First-principles data

amorphous In2O3, In atom (neighbours O at 2.08, 2.13, 2.17 and 2.24 Å; H at 1.89 Å; nearest metal In at 3.17 Å; 1.88 Å from the defect) at an O vacancy holding one H (charge +1; as H on metal; the missing O was bonded to 3 In; nearest metals In at 1.9 Å, In at 2.0 Å, In at 2.9 Å, In at 3.6 Å and In at 3.7 Å) / HSE06 ΔSCF on r²SCAN geometries (remark: not checked against measurements; a learned potential made the glass; without the cell's charged background, about 0.2 eV higher per unit of positive charge) / core-level In 3d binding-energy shift (relative to its element's mean in the defect-free film) 0.58 eV
bare W(110), reaction HfCpCl3 → C5H4Cl3Hf* + H* (by C-H scission; HfCpCl3 = trichloro(cyclopentadienyl)hafnium) at a full inhibitor layer of acetic acid (bound by AcOH → C2H3O2* + ½ H2; 7.4 per nm²), 1.48 nm² cell / optB88-vdW//r²SCAN+rVV10 (remark: not checked against measurements; from a constrained structure, not a true saddle; the inhibitors move aside, over an unknown barrier) / transition-state energy (relative to the separated reactants) 4.88 eV / activation barrier (from the adsorbed state) 5.58 eV / shift of the transition-state energy by the inhibitor (inhibited less uninhibited surface, each at its best site) 7.09 eV
amorphous InGaZnO4 quenched at 270 K/ps, O atom (bonded to 3 Zn; to 4 Zn without the defect; 2.85 Å from the defect) at interstitial H (charge +1; as a hydroxyl; nearest metals Zn at 2.4 Å, Zn at 2.5 Å, Zn at 2.6 Å, Ga at 2.6 Å and In at 2.6 Å) / r²SCAN (remark: such values missed their lab check; a learned potential made the glass) / quadrupole coupling C_Q of ¹⁷O 5.54 MHz / field-gradient asymmetry η 0.72
SiO2 on GaN(1-100), O atom (bonded to 1 Si at 1.59 Å and 1 Ga at 1.79 Å with an angle of 121°; 0.7 Å into the amorphous SiO2 from the interface) in a stack / HSE (remark: one small model of the interface) / intrinsic-atomic-orbital (IAO) charge of O (ground state) -0.86 e